First-principles data

| Crystal | Symmetry | Case | observed | Functional | Remark | Result |
|---|---|---|---|---|---|---|
| Bi3Te2S | P-3m1 | neutral S interstitial, 36-atom cell, from the pure elements | - | optB88-vdW | doubtful: it includes the strain energy of another functional's geometry | E$_{form}$ 1.38 eV |
| AlN | Fm-3m | (110) surface, 5.7 Å film | bulk AlN (P63mc): band gap = 6.1 eV | SCAN | - | theoretical electronic band gap 1.12 eV |
| AlBN$_{2}$ | - | 2D form | - | HSE06@PBE | - | electron affinity (EA) 1.68 eV |
| Mg$_{2}$SnSiN$_{4}$ | Pc | - | - | DFT-LDA | - | hole effective mass (harmonic mean over directions) 1.123 m₀ |
| MgCdZnTe3 | P3m1 | (11-20) surface, 9.1 Å film | - | PBE0@PBE | - | theoretical electronic band gap 3.20 eV |
| BiSb$_{3}$Se$_{4}$Te$_{2}$ | - | neutral antisite Bi on the Se sublattice (site 2 of 4) in a sheet, 20-atom cell, from the pure elements | - | DFT-LDA | doubtful: it includes the strain energy of another functional's geometry | E$_{form}$ 0.90 eV |
| Al2Cu | - | (110) film, about 12 Å thick, with Sn for the outermost Al | - | revPBE | - | vacuum work function 4.16 eV |
| Hf$_{2}$CuZnSi$_{4}$ | P$\bar{4}$m2 | Ga-for-Zn substitution, 1 in 4 | - | GGA-PBEsol | - | a 3.669 Å; lattice constant c 8.930 Å; average nearest-neighbor distance at the 8-coordinate dopant site 2.558 Å; ΔV/V (per-atom volumes) 0.198 % |
| InAlN$_{2}$ | P3m1 | (11$\bar{2}$0)-oriented surface, 6.6 Å film | - | GGA-PBEsol | - | avg. NN distance r$_{NN}$ 1.902 Å; extent of the slab's atomic coordinates along the surface normal 5.300 Å; shortest interatomic distance 1.809 Å |
| CuC2N2S2 | P-1 | neutral S vacancy, 28-atom cell | - | PBE+D3(BJ) | - | mean radial shift ⟨Δr⟩ of the defect's first neighbours (negative if inward) 0.145 Å; largest host-atom relaxation distance 0.592 Å |
| HfTiBN | R3m | - | - | GGA-PBE | - | D(E) averaged from about 0.4 eV below to about 0.4 eV above E$_{F}$ 0.247 states/eV per atom |
| W2MoN3 | P-6m2 | neutral W vacancy, under +2% of biaxial strain in the (0001) plane, 24-atom cell, from the pure elements | - | GGA-PBEsol | - | E$_{form}$ -1.16 eV |
| K$_{4}$ZnAsP | R3m | - | - | rev-vdW-DF2 | - | theoretical electronic band gap 0.75 eV |
| ZrPtSe4 | P-3m1 | Sb substituting for Pt, 1 in 4 | - | PBE+D3(BJ) | doubtful | D(E) averaged from about 0.4 eV below to about 0.4 eV above E$_{F}$ 0.226 states/eV per atom |
| ilmenite-type MnNiO3 | R-3 | (0001) surface, 4.6 Å film | - | GGA-PBE | not the ground state | vacuum work function 5.19 eV |
| Ru4GeSi3 | R3 | neutral Ge vacancy, 32-atom cell, from the pure elements | - | GGA-PBEsol | - | E$_{form}$ 2.56 eV |